DFT results

We ran HISS on BaIr (P6₃/mmc) and found that its density of states within about 0.2 eV of the Fermi level is 0.357 states/eV per atom and its mean Fermi velocity is 7.936 10⁵ m/s.

We ran AM05 on Sn₃Si₆C (Imm2) (+3% equibiaxial strain in (001), other strain components zero) and found that its density of states within about 0.2 eV of the Fermi level is 0.147 states/eV per atom.

When Cu₄ZnGe₂ (P4/mmm) is calculated with HSE03+SOC, the density of states within about 0.2 eV of the Fermi level is 0.228 states/eV per atom.

We ran WC on Zr₂TiNb₆ (Fmmm) (P = 6 GPa) and found that its density of states within about 0.2 eV of the Fermi level is 1.563 states/eV per atom.

When NbCr7 (I4/mmm) is calculated with DFT (LDA), the density of states within about 0.2 eV of the Fermi level is 0.676 states/eV per atom.

We ran hybrid DFT (HSE06) on ZrCuIn₅ (P4/mmm) and found that its density of states within about 0.2 eV of the Fermi level is 0.431 states/eV per atom.

When Hf₂ZnGa (P4/mmm) is calculated with MGGAC, the density of states within about 0.2 eV of the Fermi level is 0.724 states/eV per atom and the mean Fermi velocity is 3.686 10⁵ m/s.

We ran DFT (LDA) on W₃Ta (P4/mmm) and found that its density of states within about 0.2 eV of the Fermi level is 0.369 states/eV per atom and its mean Fermi velocity is 8.076 10⁵ m/s.